{"compound": "pristine monoclinic HfO2(001)", "system": "F atom (bonded to W; one of 2 alike) of intact adsorbed WF6, coverage 0.95 per nm²", "method": "PBEsol ΔSCF on r2SCAN+rVV10 geometries", "remark": "its lab check passed, but had no case like this; the surface is metastable, as it has a lower form; at best metastable, as a reacted form is lower; a bond of the surface opens; less sure, as electrons probably drifted into a level that the hole pulls down", "F 1s core-level binding energy (CLBE, from the surface's pre-adsorption vacuum level, aligned to one measured peak) [eV]": 691.94}